Simulation summary

tetragonal Zr₂CN (P4/mmm), P4/mmm chemical order, 22% hetero-pairs | RPBE | D(E) averaged from about 0.4 eV below to about 0.4 eV above EF: 0.259 states/eV per atom
WMo2N3 (C2/m), C2/m order with 33% unlike pairs | LAK | D(E) averaged from about 0.4 eV below to about 0.4 eV above EF: 0.440 states/eV per atom
rhombohedral CoIrNi₂Si₈ (R3̄m), -1% strain applied along the [0001] axis | DFT (PBEsol) | D(E) averaged from about 0.4 eV below to about 0.4 eV above EF: 0.208 states/eV per atom | strain-induced change in total energy: 1.038 meV atom⁻¹ | uniaxial stress (tension positive): -2.615 GPa
rhombohedral Hf₂ZrV₂O₁₀ (R3m) | r2SCAN meta-GGA | D(E) averaged from about 0.4 eV below to about 0.4 eV above EF: 0.301 states/eV per atom | electron spin polarization in an energy window around EF: 99.73 % | largest atomic spin magnetic moment: 1.142 Bohr magnetons